InGaZnO4 [R3m] (+0.8% uniaxial strain along [11-20]) was studied in DFT-PBE, where its V/N equals 12.2 Å³/atom.
Within DFT-PBEsol, cubic perovskite CsMgF₃ (+1.6% biaxial strain in the (001) plane) is found to have a V/N of 14.8 Å³/atom.